Calculated properties

According to OFR2, AuCu (space group #166) has a calculated energy band gap of 0.00 eV. According to rVV10, uzonite (As$_{4}$S$_{5}$) has a heat of formation of -0.23 eV atom⁻¹.